monoclinic Y₄HfZrZn₆ (C2/m) / WC (remark: doubtful: it includes the strain energy of another functional's geometry) / mixing energy relative to Y₂ZrZn₃ and Y₂HfZn₃ in the P3̄m1 structure: -0.287 meV/atom